First-principles data

ωB97M-V/SMD//B3LYP-D4 predicts that the cleavage of the Ge–Ge bond in Ge(GeH3)(OH)2-GeH3 (Ge cluster model) by F⁻ in aqueous solution (4 additional explicit water molecules, 1 M etchant, associative mechanism) (remark: this method missed its lab check) has a Gibbs free energy of the reactant complex relative to the separated reactants at 25 °C of 21.2 kJ mol⁻¹, a relative Gibbs energy of TS1 (Ge-F formation, 25 °C, separated reactants taken as zero) of 43.1 kJ mol⁻¹, a free energy of intermediate 1 (adduct) at 25 °C with respect to the separated reactants of 34.0 kJ mol⁻¹, a ΔG(separated reactants → TS2) for Ge–Ge bond cleavage at 25 °C of 101.6 kJ mol⁻¹, a G(INT2) − G(separated reactants) at 25 °C (bond broken, new group on the center) of 93.7 kJ mol⁻¹ and a Gibbs energy ΔG of transition state 3 (hydrogen transfer step) with respect to infinitely separated reactants at 25 °C of 110.2 kJ mol⁻¹.
r2SCAN-D4/SMD//B3LYP-D4 gives the aqueous cleavage of the Hf-O bond of Hf(OH)3-OY(OH)2(H2O) (a cluster model of doped or mixed HfO2) by H3PO4 (3 extra explicit H2O, [etchant] = 1 M, incoming ligand coordinates to the metal first) (remark: this method missed its lab check; includes the metal's uptake of water; the metal may hold too few waters; forms with a further bridge, which can be much lower, were left out) a Gibbs free energy of the reactant complex relative to the separated reactants at 25 °C of -151.3 kJ mol⁻¹, a relative Gibbs energy of TS1 (Hf-O formation, 25 °C, separated reactants taken as zero) of -126.0 kJ mol⁻¹, a ΔG(INT1) at 25 °C relative to separated reactants (scissile bond intact, incoming non-water ligand coordinated to the metal) of -182.0 kJ mol⁻¹, a free energy of intermediate 2, with the bond unbroken and a new non-aqua ligand on the metal centre, relative to the isolated reactants at 25 °C of -160.3 kJ mol⁻¹, a ΔG‡ for Hf-O bond cleavage via TS3 measured from the separated reactants at 25 °C of -146.9 kJ mol⁻¹ and a Gibbs free energy of the product complex relative to the separated reactants at 25 °C of -157.2 kJ mol⁻¹.